Simulation summary

amorphous In-Ga-O with In:Ga = 2:1, Ga atom (bonded to 5 O; to 6 O without the defect; 1.90 Å from the defect) at an O vacancy (charge 0; the missing O was bonded to 2 In and 1 Ga; nearest metals In at 1.7 Å, Ga at 1.9 Å, In at 2.4 Å, In at 3.4 Å and In at 3.4 Å) by r2SCAN (remark: not checked against measurements; a learned potential made the glass; it may ionize in a larger cell; with the core hole its sign may differ) -> Ga 1s XPS binding energy shift (initial-state approximation) referenced to the mean of all Ga sites in the defect-free film -0.15 eV, Ga 1s binding energy shift in the initial-state approximation, relative to the same atom without the defect 0.55 eV
β-Si3N4(0001) with 6.0 OH and 6.0 NH per nm², etch step (*N)Si(OH)3 + H2O(g) + H2O(g) → *NH + H2O(g) + Si(OH)4(g) (H2O breaking the last Si-N back bond, with a second H2O as the proton's relay; once the site has reacted with 2 H2O), 1.50 nm² cell by r2SCAN+rVV10 (remark: the reference surface relaxed to a lower form; the surface is metastable, as it has a lower form) -> lower limit for the imaginary reaction-coordinate frequency of the activated complex 986 cm^-1